First-principles data

Within B3LYP-D4/C-PCM with 12 explicit outer waters, the aqueous species YCl(OH)(H2O)6⁺ (trigonal dodecahedral, S = 0) (remark: a species may have a lower form) is found to have an av. Y–Cl bond distance of 2.865 Å, an Y–O(H) bond length (avg.) of 2.254 Å, an average Y–OH₂ bond length of 2.446 Å, a no. of H-bonds donated to outer H₂O of 9 and a H-bond count with outer waters (solute as acceptor) of 5.